First-principles data

compound  symmetry  theory  volume-specific absorption cross-section σ_abs/V of a small sphere in H₂O (400–700 nm) [μm²/μm³]  volume-specific absorption cross-section σ_abs/V of a small sphere in H₂O (700–1350 nm) [μm²/μm³]
Ca3MgPd8  R3m  DFT-r2SCAN  23  4.8
NiPt2  Cmcm  DFT-r2SCAN  12  2.5
cubic Laves phase CePt2  -  DFT-r2SCAN  12  3.8
YCo3ZnB  P6/mmm  DFT-r2SCAN  18  5.3
Pd6CuZn2  Fmmm  DFT-r2SCAN  21  5.1
NiRhPdGa  F-43m  DFT-r2SCAN  15  4.8
Y4MgCu5  P4/mmm  DFT-r2SCAN  29  5.9
V5As  Cmmm  DFT-r2SCAN  9.7  3.6
ordered Mg2.5Zn0.5Al  Cmcm  DFT-r2SCAN  4.7  1.1
Hf4Ni3Ir  Pm  DFT-r2SCAN  14  5.3
TbS2  P4/nmm  DFT-r2SCAN  30  2.8
Ag5In2O6  P-31m  DFT-r2SCAN  9.5  7.0
FeAl3Si2  I4cm  DFT-r2SCAN  6.9  2.2
ordered RhSn0.5Si0.5  P2_1/c  DFT-r2SCAN  13  5.9
LaZrNi2As2  P-3m1  DFT-r2SCAN  15  6.7
MgPd9Te2  P4/mmm  DFT-r2SCAN  15  3.9
Hf2CuZn3  Fmmm  DFT-r2SCAN  19  6.7
EuFe4Al8  I4/mmm  DFT-r2SCAN  14  5.7
ScMg2Ir  Cmcm  DFT-r2SCAN  19  7.3
Pu3Pb  Pm-3m  DFT-r2SCAN  14  3.8
Nb2Fe3Rh  P63/mmc  DFT-r2SCAN  11  3.5
Zr5Ru4Al  P4/mmm  DFT-r2SCAN  10  4.1
DyCu4Au  F-43m  DFT-r2SCAN  16  9.2
Ni5Zn6  Immm  DFT-r2SCAN  25  4.7
LaPt2GaAl  P4/nmm  DFT-r2SCAN  25  5.4
La2Ag6Al3  P-62m  DFT-r2SCAN  24  4.3
PrPdPb  P-62m  DFT-r2SCAN  12  4.2
Hf2Ni3Zn2  R-3m  DFT-r2SCAN  15  5.1
AgAuSn6  R-3  DFT-r2SCAN  7.1  1.7
Ni5GaP2  Immm  DFT-r2SCAN  23  4.7
Nb2V3Mo6  C2/m  DFT-r2SCAN  10  3.6
La2Cu3Zn4Al  P-4m2  DFT-r2SCAN  24  4.6